Relaxed structures from a DFT study of the P vacancy at the P core of the 30° Shockley partial in InP (F-43m)

They can include metastable forms and reference structures, such as a clean host or a free molecule. Learned potentials proposed many of the starting structures, and made any amorphous part.

The defect in the dipole's cell (In288P287, charge -3), relaxed in r2SCAN:
575
Lattice="22.3452 -20.4671 0.9988 21.172 20.4671 -0.9253 0 0 16.707" pbc="T T T"
P 13.014 9.817 -0.408
In 27.548 7.216 -0.252
P 27.514 9.766 -0.252
In 15.44 10.648 -0.278
In 29.909 10.653 -0.333
P 17.89 6.383 -0.233
P 25.141 6.365 -0.195
In 20.304 7.221 -0.193
P 20.283 9.779 -0.206
In 22.696 10.628 -0.199
P 15.471 13.21 -0.248
P 22.699 13.182 -0.155
In 25.11 14.043 -0.191
In 17.898 14.054 -0.169
In 25.209 3.812 -0.136
P 17.975 16.611 -0.074
P 25.137 16.589 -0.096
In 20.407 17.474 -0.054
In 27.986 -2.983 0.232
In 13.418 -2.957 0.266
P 30.526 -7.227 0.39
P 11.078 -3.919 0.43
P 32.974 -3.735 0.368
In 11.128 -6.427 0.47
In 32.946 -6.317 0.482
P 8.726 -7.287 0.628
In 6.355 -2.952 0.751
In 35.418 -2.921 0.85
P 6.62 -0.417 0.795
In 4.259 0.411 0.946
P 42.986 -0.435 1.098
In 40.594 0.428 1.169
P 35.626 -0.389 1.282
P 4.483 2.971 1.253
In 6.98 3.734 1.275
P 6.956 6.331 1.427
In 35.932 3.894 1.52
P 35.971 6.445 1.558
In 9.369 7.207 1.613
P 11.89 2.943 1.703
P 33.527 3.127 1.691
In 31.148 7.289 1.706
P 31.13 9.828 1.736
In 11.794 10.681 1.662
In 14.28 3.826 1.831
P 14.247 6.394 1.757
P 28.764 6.38 1.83
In 16.665 7.231 1.844
P 16.655 9.793 1.821
In 26.312 10.628 1.841
P 9.838 -0.529 1.868
P 19.168 2.972 1.943
In 28.824 3.823 1.889
P 21.521 6.37 1.901
In 23.931 7.218 1.893
P 23.903 9.773 1.886
In 19.073 10.637 1.88
P 19.093 13.196 1.923
P 26.303 13.176 1.884
In 21.511 14.052 1.939
P 31.263 -0.451 1.977
P 26.424 2.964 1.955
In 21.579 3.812 1.963
P 21.57 16.608 2.038
In 23.989 17.48 2.003
P 16.867 -0.417 2.122
P 24.162 -0.448 2.101
In 12.138 0.398 2.115
In 19.274 0.416 2.103
In 26.562 0.41 2.067
P 19.549 -17.478 2.301
In 21.968 -16.629 2.251
P 22.02 -14.065 2.34
In 24.447 -13.23 2.342
In 21.983 -6.396 2.336
P 21.91 -3.84 2.254
In 17.034 -2.966 2.275
In 24.324 -3 2.264
In 33.511 0.66 2.333
In 17.204 -13.184 2.399
P 24.45 -10.663 2.375
P 17.196 -10.63 2.424
In 19.606 -9.79 2.376
In 26.876 -9.827 2.418
P 26.854 -7.261 2.384
P 19.57 -7.234 2.352
In 14.715 -6.37 2.434
P 14.639 -3.821 2.363
P 29.226 -3.839 2.354
In 31.647 -2.95 2.393
In 29.274 -6.398 2.458
In 9.912 -2.976 2.5
P 31.729 -10.675 2.563
In 12.361 -9.778 2.556
P 12.32 -7.232 2.578
P 34.162 -7.206 2.6
In 7.531 -6.419 2.72
In 36.598 -6.39 2.828
P 7.54 -3.888 2.795
P 36.662 -3.829 2.921
In 39.114 -3 3.02
In 7.779 0.392 2.973
P 3.041 -0.429 3.061
In 0.649 0.428 3.146
P 39.382 -0.451 3.238
In 36.991 0.381 3.352
P 8.116 2.926 3.453
P 37.108 2.967 3.572
In 10.574 3.702 3.73
P 10.583 6.307 3.726
In 34.775 7.285 3.662
In 32.384 3.986 3.808
P 32.349 6.512 3.797
In 12.992 7.21 3.825
P 13.004 9.792 3.77
In 29.925 10.662 3.835
P 17.886 6.376 3.946
In 27.555 7.235 3.919
P 27.524 9.787 3.921
In 15.427 10.639 3.899
P 15.454 13.206 3.929
P 15.522 2.973 3.957
P 30.038 2.966 3.964
In 17.938 3.814 4.019
In 25.209 3.817 4.035
P 25.15 6.373 3.978
In 20.303 7.22 3.984
P 20.285 9.78 3.969
In 22.7 10.633 3.976
P 22.711 13.19 4.019
In 17.881 14.048 4.012
In 25.124 14.051 3.983
In 30.118 0.387 4.104
P 22.808 2.964 4.057
P 17.945 16.607 4.117
P 25.174 16.607 4.074
In 20.372 17.472 4.131
P 27.726 -0.453 4.192
P 20.549 -0.438 4.178
In 15.639 0.419 4.216
In 22.945 0.409 4.175
P 23.163 -17.477 4.338
In 25.603 -16.638 4.326
In 20.687 -2.99 4.333
P 13.22 -0.423 4.338
In 18.333 -16.624 4.397
P 25.648 -14.071 4.437
In 20.809 -13.212 4.432
P 23.2 -7.249 4.433
In 18.355 -6.385 4.44
P 25.553 -3.854 4.373
P 18.283 -3.832 4.354
In 27.972 -2.996 4.415
P 18.395 -14.059 4.475
In 28.083 -13.243 4.492
P 28.098 -10.666 4.519
P 20.812 -10.649 4.463
In 15.992 -9.783 4.522
In 23.231 -9.81 4.458
P 15.953 -7.234 4.503
In 25.622 -6.413 4.46
P 32.988 -3.721 4.542
In 13.444 -2.969 4.462
P 13.592 -10.641 4.61
In 30.519 -9.795 4.628
P 30.529 -7.217 4.567
In 11.106 -6.34 4.666
In 32.949 -6.307 4.658
P 11.036 -3.77 4.679
P 8.729 -7.262 4.8
In 6.424 -3.012 4.919
In 35.459 -2.962 5.021
P 6.655 -0.455 5.109
In 33.597 0.654 5.132
In 4.254 0.42 5.17
P 42.911 -0.434 5.282
In 40.521 0.431 5.369
P 4.444 2.981 5.435
P 35.848 -0.463 5.486
In 6.886 3.825 5.501
P 6.931 6.39 5.61
In 35.961 3.903 5.679
P 35.98 6.452 5.74
In 9.368 7.202 5.78
In 11.791 10.677 5.835
P 11.835 2.888 5.915
P 33.573 3.104 5.864
P 14.226 6.36 5.938
In 31.142 7.296 5.903
P 31.129 9.834 5.914
In 14.261 3.787 6.02
In 28.813 3.828 6.03
P 28.759 6.385 6.001
In 16.649 7.214 6.02
P 16.646 9.779 5.994
In 26.312 10.623 6.019
P 19.188 2.975 6.118
P 26.416 2.965 6.127
In 21.595 3.817 6.139
P 21.527 6.374 6.076
In 23.937 7.22 6.066
P 23.903 9.774 6.061
In 19.068 10.626 6.055
P 19.091 13.186 6.094
P 26.298 13.171 6.064
In 21.509 14.046 6.112
P 31.467 -0.379 6.18
P 21.567 16.603 6.202
In 23.983 17.474 6.172
P 24.134 -0.453 6.289
P 16.964 -0.433 6.264
In 19.351 0.421 6.257
In 26.524 0.41 6.265
In 21.949 -16.622 6.43
P 21.904 -3.842 6.438
In 17.081 -2.985 6.444
In 24.319 -3.005 6.446
P 19.529 -17.475 6.477
P 22.012 -14.06 6.517
In 24.435 -13.216 6.523
P 19.566 -7.232 6.537
In 21.981 -6.398 6.518
P 14.693 -3.852 6.521
P 29.251 -3.812 6.526
In 12.093 0.391 6.529
In 17.212 -13.18 6.577
P 24.449 -10.652 6.551
P 17.197 -10.625 6.61
In 19.608 -9.789 6.558
In 26.875 -9.814 6.599
P 26.862 -7.247 6.561
In 14.744 -6.401 6.601
In 29.283 -6.376 6.633
In 31.676 -2.904 6.568
P 31.726 -10.68 6.734
In 12.374 -9.817 6.702
P 12.352 -7.277 6.693
P 34.158 -7.211 6.775
In 7.531 -6.45 6.911
In 9.925 -3.103 6.907
In 36.593 -6.396 7.017
P 7.524 -3.912 7.01
P 36.646 -3.837 7.128
In 39.089 -2.985 7.211
P 2.985 -0.432 7.228
In 0.605 0.432 7.3
In 7.672 0.443 7.286
P 39.329 -0.432 7.464
In 36.935 0.461 7.606
P 8.09 2.966 7.614
P 9.93 -0.636 7.738
P 37.11 3.018 7.764
In 34.764 7.289 7.844
In 10.565 3.734 7.943
P 10.573 6.326 7.901
P 13.002 9.795 7.943
In 32.368 3.901 7.955
P 32.357 6.453 7.963
In 12.991 7.215 8.004
In 29.912 10.642 8.015
P 15.551 2.978 8.131
P 30 2.998 8.129
P 17.893 6.389 8.121
In 27.551 7.217 8.098
P 20.284 9.782 8.146
P 27.515 9.769 8.099
In 15.43 10.633 8.076
P 15.463 13.198 8.104
In 30.169 0.45 8.209
P 22.813 2.962 8.237
In 17.959 3.832 8.189
In 25.216 3.815 8.215
P 25.145 6.369 8.156
In 20.31 7.226 8.159
In 22.698 10.63 8.153
P 22.699 13.184 8.196
In 17.889 14.046 8.185
In 25.11 14.038 8.164
P 25.131 16.587 8.249
P 27.773 -0.437 8.339
P 17.961 16.605 8.281
In 20.389 17.473 8.308
P 20.531 -0.434 8.384
In 15.843 0.438 8.371
In 22.932 0.407 8.37
P 23.143 -17.475 8.515
In 25.575 -16.626 8.523
P 25.565 -3.849 8.549
In 20.682 -2.988 8.519
P 13.509 -0.476 8.467
In 18.347 -16.614 8.587
P 25.637 -14.063 8.616
In 20.815 -13.208 8.617
P 20.818 -10.647 8.643
In 23.237 -9.809 8.643
P 23.208 -7.248 8.612
In 18.347 -6.383 8.627
In 25.629 -6.41 8.641
P 18.275 -3.828 8.556
In 13.536 -3.029 8.641
In 27.983 -2.983 8.585
P 18.4 -14.052 8.657
In 28.069 -13.231 8.698
P 28.092 -10.659 8.703
In 15.979 -9.781 8.708
P 15.94 -7.226 8.704
P 30.523 -7.217 8.741
P 32.973 -3.732 8.721
P 13.571 -10.625 8.803
In 30.515 -9.794 8.799
In 11.176 -6.561 8.838
In 32.945 -6.313 8.834
P 11.219 -4.053 8.841
P 8.738 -7.293 8.978
In 6.357 -3.011 9.111
In 35.417 -2.918 9.203
P 6.411 -0.455 9.279
In 4.08 0.445 9.383
P 42.97 -0.437 9.484
In 40.581 0.429 9.536
P 35.627 -0.386 9.634
P 4.426 2.989 9.617
In 6.892 3.798 9.724
P 6.931 6.371 9.797
In 35.933 3.894 9.877
P 35.971 6.446 9.918
P 9.976 -0.648 9.983
P 33.527 3.128 10.046
In 9.358 7.222 9.96
In 11.792 10.683 10.012
P 11.888 2.924 10.06
P 14.243 6.389 10.109
In 31.149 7.286 10.058
P 31.131 9.826 10.087
In 14.29 3.823 10.189
In 28.825 3.822 10.242
P 28.764 6.38 10.181
In 16.664 7.229 10.201
In 23.937 7.221 10.246
P 16.652 9.791 10.174
P 23.905 9.775 10.237
In 19.072 10.635 10.234
In 26.315 10.626 10.197
P 26.306 13.174 10.235
P 31.262 -0.45 10.33
P 19.188 2.976 10.294
P 26.425 2.964 10.309
In 21.594 3.818 10.314
P 21.528 6.375 10.252
P 19.091 13.194 10.274
In 21.509 14.048 10.295
In 26.563 0.41 10.423
P 21.567 16.604 10.386
In 23.987 17.474 10.368
P 16.935 -0.416 10.526
P 24.164 -0.448 10.462
In 12.246 0.398 10.491
In 19.329 0.423 10.476
In 21.96 -16.624 10.626
P 21.913 -3.84 10.615
In 17.067 -2.968 10.648
In 24.327 -3.001 10.621
P 19.543 -17.477 10.661
P 22.017 -14.063 10.702
In 24.444 -13.229 10.722
P 24.45 -10.663 10.737
In 19.607 -9.791 10.734
P 26.854 -7.264 10.746
P 19.571 -7.235 10.713
In 21.985 -6.396 10.694
P 29.224 -3.838 10.707
In 31.645 -2.949 10.746
In 33.511 0.661 10.686
In 17.205 -13.185 10.757
P 17.196 -10.63 10.785
In 26.877 -9.832 10.795
In 14.727 -6.376 10.805
In 29.272 -6.398 10.814
P 14.673 -3.822 10.778
In 9.973 -3.108 10.843
P 31.723 -10.665 10.906
In 12.371 -9.8 10.925
P 34.16 -7.206 10.949
P 12.34 -7.258 10.974
In 7.537 -6.435 11.079
P 7.563 -3.902 11.139
In 36.596 -6.39 11.18
P 36.658 -3.83 11.274
In 7.823 0.335 11.276
In 39.11 -3.001 11.378
P 3.022 -0.443 11.51
In 0.638 0.427 11.542
P 39.375 -0.452 11.603
In 36.986 0.381 11.71
P 8.176 2.881 11.762
P 37.106 2.966 11.93
In 34.773 7.286 12.024
In 10.613 3.769 12.098
P 10.583 6.357 12.056
P 13.008 9.81 12.118
In 32.382 3.988 12.162
P 32.346 6.515 12.152
In 13.001 7.231 12.18
In 29.926 10.663 12.186
P 15.538 2.988 12.305
P 30.037 2.967 12.318
P 17.894 6.383 12.298
P 25.15 6.371 12.332
In 20.308 7.224 12.334
In 27.556 7.232 12.271
P 20.288 9.783 12.321
P 27.523 9.782 12.276
In 22.702 10.634 12.329
In 15.433 10.65 12.252
P 15.457 13.215 12.281
In 25.131 14.054 12.34
P 22.809 2.964 12.414
In 17.949 3.82 12.364
In 25.21 3.816 12.39
P 22.715 13.189 12.368
In 17.886 14.051 12.366
P 25.198 16.603 12.409
P 27.726 -0.453 12.549
In 22.951 0.411 12.54
In 30.118 0.388 12.459
P 17.951 16.608 12.47
In 20.381 17.468 12.489
P 20.556 -0.437 12.562
In 15.607 0.431 12.572
P 23.166 -17.478 12.706
In 25.613 -16.651 12.742
P 25.555 -3.853 12.731
P 18.29 -3.831 12.733
In 20.691 -2.989 12.697
P 13.182 -0.362 12.736
In 18.33 -16.624 12.758
P 18.394 -14.06 12.833
P 25.655 -14.082 12.811
In 20.807 -13.211 12.795
P 20.812 -10.649 12.822
In 23.231 -9.81 12.82
P 23.202 -7.249 12.792
In 18.356 -6.383 12.802
In 25.623 -6.412 12.82
In 27.973 -2.997 12.771
In 13.397 -2.913 12.832
In 28.101 -13.28 12.917
P 28.104 -10.693 12.892
In 15.99 -9.779 12.884
P 15.954 -7.231 12.877
P 30.528 -7.222 12.92
P 32.986 -3.724 12.895
P 13.591 -10.639 12.987
In 30.518 -9.801 12.986
In 11.09 -6.297 13.036
In 32.948 -6.31 13.011
P 10.996 -3.73 13.086
P 8.726 -7.266 13.159
In 6.45 -2.964 13.273
In 35.456 -2.964 13.375
P 6.928 -0.474 13.531
In 4.49 0.356 13.532
In 33.593 0.654 13.486
P 42.904 -0.441 13.662
In 40.518 0.431 13.733
P 35.841 -0.465 13.841
P 4.524 2.935 13.794
In 7.027 3.62 13.96
In 35.957 3.903 14.035
P 6.979 6.256 13.987
P 35.978 6.451 14.098
In 9.37 7.197 14.143
P 11.898 3.042 14.215
P 33.569 3.105 14.219
In 11.793 10.679 14.19
P 14.264 6.428 14.285
In 31.14 7.304 14.258
P 16.665 9.812 14.347
P 31.124 9.841 14.271
In 28.812 3.83 14.385
In 14.289 3.859 14.356
P 21.516 6.363 14.43
P 28.758 6.387 14.356
In 23.925 7.202 14.421
In 16.677 7.253 14.373
P 23.883 9.751 14.415
In 19.084 10.645 14.409
In 26.29 10.59 14.374
P 26.259 13.124 14.419
P 19.104 13.201 14.447
P 31.466 -0.381 14.534
P 19.175 2.972 14.474
P 26.415 2.965 14.483
In 21.583 3.808 14.494
In 21.523 14.053 14.465
In 24.018 17.474 14.515
P 16.909 -0.425 14.633
In 19.304 0.418 14.621
In 26.526 0.411 14.622
P 21.592 16.607 14.552
P 24.136 -0.451 14.651
In 11.597 0.481 14.748
P 19.532 -17.476 14.835
In 21.954 -16.626 14.796
P 21.908 -3.841 14.799
In 17.039 -2.975 14.8
In 24.321 -3.002 14.803
P 22.014 -14.063 14.875
In 17.209 -13.18 14.933
In 24.441 -13.223 14.891
P 24.453 -10.657 14.909
In 19.606 -9.787 14.914
P 26.865 -7.252 14.917
P 19.568 -7.232 14.895
In 21.98 -6.396 14.874
P 14.649 -3.822 14.887
P 29.253 -3.816 14.881
In 31.676 -2.906 14.923
P 17.197 -10.627 14.967
In 26.881 -9.821 14.96
In 14.721 -6.367 14.956
In 29.286 -6.382 14.989
P 31.729 -10.684 15.087
In 12.359 -9.781 15.065
P 12.328 -7.238 15.065
P 34.159 -7.209 15.128
In 9.69 -2.829 15.241
In 7.485 -6.491 15.267
In 36.594 -6.394 15.37
P 7.422 -4.002 15.367
P 36.649 -3.835 15.482
P 3.062 -0.44 15.54
In 39.093 -2.987 15.564
In 0.677 0.426 15.638
P 39.32 -0.434 15.82
In 8.893 -0.147 15.917
In 36.93 0.459 15.961
P 8.27 2.674 16.029
P 37.109 3.015 16.117
In 34.759 7.297 16.196
In 10.58 3.777 16.258
In 32.367 3.904 16.309
P 10.601 6.364 16.26
P 32.354 6.456 16.317
In 13.011 7.239 16.354
P 15.525 2.979 16.475
P 29.999 2.999 16.483
In 17.931 3.819 16.543
In 30.171 0.452 16.564
P 22.804 2.96 16.594
P 13.271 -0.432 16.696
P 20.51 -0.435 16.735
P 27.777 -0.438 16.694
In 15.642 0.412 16.69
In 22.914 0.406 16.724
P 23.179 -17.48 16.863
In 25.63 -16.66 16.866
In 18.345 -16.615 16.94
P 18.261 -3.824 16.901
P 25.567 -3.846 16.902
In 20.667 -2.987 16.87
P 18.399 -14.054 17.01
P 25.661 -14.086 16.964
In 28.105 -13.27 17.033
In 20.812 -13.208 16.969
P 20.818 -10.647 16.996
In 23.236 -9.807 16.993
P 15.931 -7.221 17.045
P 23.209 -7.246 16.965
In 18.338 -6.378 16.977
In 25.629 -6.406 16.991
P 28.103 -10.687 17.05
In 15.974 -9.773 17.057
P 13.566 -10.616 17.152
In 30.52 -9.807 17.157
